crystal  symmetry  system  method  remark  result  measured
H6PNO4  I-42d  Ge substituting for P, 1 in 4  DD-RSH-CAM  doubtful: the run may have ended in a false, metastable or unconverged electronic or spin state  computed max. energy gap near EF 6.492 eV; computed HOMO-LUMO energy gap ΔEHL 0.000 eV  undoped H6PNO4 (I-42d): optical gap = 6.8 eV (approximate one-photon absorption edge)
B2CLa  No. 166  -  SOGGA  -  computed E_gap 0.00 eV  -
AuCu2Sn4  R-3m  (10-11) surface, 11.2 Å film  HSEsol  -  computed E_gap 0.00 eV  -
ordered Cd0.125Hg0.5Zn0.375Te  No. 8  -  LDA  -  computed HOMO-LUMO energy gap ΔEHL 0.000 eV  -
AlGaS2Se  No. 36  -  MACE-MPA-0+D3(BJ) (machine-learned potential)  -  ΔEf -0.82 eV atom⁻¹  -
FeNiO6Sr2  No. 225  neutral v_{O} defect, 40-atom cell, from the pure elements  GGA-PBEsol  doubtful  E_f 0.61 eV  -
Mg3N4SnSr  No. 8  (010) face, 6.9 Å film  HSE  -  computed Eg^dir 0.934 eV  -
CuLaS2  No. 156  (11-20) face, 10.1 Å film  r²SCAN+rVV10  -  surface energy γ 0.68 J m-2  -
CrV  No. 65  (010) face, 6.2 Å film  GGA-PBEsol  -  D(E) averaged from about 0.2 eV below to about 0.2 eV above EF 1.230 states/eV per atom  -
Au3Co2Ti3  No. 189  (10-10) face, 5.9 Å film  HSE  -  computed E_gap 0.00 eV  -
Ti4WAl2C3  R3m  neutral Ti vacancy (site 1 of 4), 40-atom cell, from the pure elements  r²SCAN  -  E_f 6.46 eV  -
CaSc4Zn5  No. 123  (110) face, 4.7 Å film  HSE  -  computed E_gap 0.00 eV  -
Cu2PuSi2  No. 139  (100) face, 7.9 Å film  LDA  not the ground state  D(E) averaged from about 0.2 eV below to about 0.2 eV above EF 1.943 states/eV per atom; spin polarisation near the Fermi level 83.24 %; largest local spin magnetic moment μ_spin 5.079 μ_B  -
CdPbSe8Zn6  No. 111  neutral v_{Zn} defect (site 2 of 3), 32-atom cell  GGA-PBEsol  -  computed max. energy gap near EF 0.534 eV; computed HOMO-LUMO energy gap ΔEHL 0.000 eV  -
Sn4Cd3HgSe8  R3m  -  r²SCAN+D3(BJ)  -  hole conductivity effective mass (directional harmonic mean) 0.481 m0; SnHgSe2–SnCdSe2 mixing energy (R3m endmembers as reference) 0.410 meV/atom  -
FeP4Ru  No. 10  neutral v_{Fe} defect, 24-atom cell  r²SCAN  -  mean outward relaxation of the nearest neighbours around the defect -0.033 Å; maximum host-atom displacement Δr_max 0.135 Å  -
Al4Cu5Ni  No. 156  In_{Al} defect (site 2 of 4), 25% In  GGA-PBEsol  -  lattice constant a 2.733 Å; lattice parameter c 21.51 Å; average nearest-neighbor distance at the 12-coordinate dopant site 2.932 Å; volume change per atom 7.580 %  -
CV2  P-3m1  Cd substituting for V, 1 in 18  r²SCAN  -  lattice constant a 2.899 Å; lattice parameter c 4.548 Å; average nearest-neighbor distance at the 3-coordinate dopant site 2.289 Å; volume change per atom 2.640 %  -
1T-titanium diselenide  No. 164  Ge_{Se} defect, 1 in 18  HSE  doubtful: it includes the strain energy of another functional's geometry  substitution energy 3.27 eV  -
GeNi5  No. 65  (100) face, 3.5 Å film  HSE  doubtful: it includes the strain energy of another functional's geometry  surface energy γ 1.58 J m-2  -
Tl2Cr2PbO8  R-3m  neutral Cr-on-Tl antisite, 26-atom cell  LDA  -  total spin moment ms of the cell 5 μ_B; largest local spin magnetic moment μ_spin 3.014 μ_B  -
HfN5NbZr3  No. 107  -  PET-OMAD-S (machine-learned potential)  without LO-TO splitting  highest Γ-point phonon frequency 575 1/cm  -
Ti8Zn  I4/mmm  (001) surface, 5.9 Å film  r²SCAN  -  D(E) averaged from about 0.2 eV below to about 0.2 eV above EF 1.460 states/eV per atom  -
C3Nb4TaV  No. 156  neutral Ta_{i} defect, 36-atom cell  r²SCAN  -  maximum host-atom displacement Δr_max 2.120 Å  -